Q: What does r2SCANh give for Pb$_{2}$Ti$_{3}$O$_{8}$ in #11?
A: The calculated E$_{g}$^dir is 3.63 eV, the calculated E$_{g}$^SOC is 3.71 eV, the mass per unit volume is 6.20 g/cc and the energy relative to the most stable decomposition products is 66 meV/atom.

Task: estimate the Boltzmann equation in r2SCAN result for Ba$_{2}$ZnSi$_{2}$O$_{7}$ in #15.
Answer: fraction of the phonon thermal conductivity carried by interband tunneling at 300 K (r2SCAN BTE) 9.63 %, max-to-min anisotropy ratio of the phonon thermal conductivity at 300 K from r²SCAN BTE calculations 1.37, κ$_{lat}$ along the lowest-conductivity axis (T = 300 K, BTE, r²SCAN) 2.77 W m⁻¹ K⁻¹, average phonon broadening relative to mode frequency at 300 K from the BTE with the r2SCAN functional 2.53 % and orientation-averaged phonon thermal conductivity at 300 K from r²SCAN Boltzmann transport calculations 3.19 W m⁻¹ K⁻¹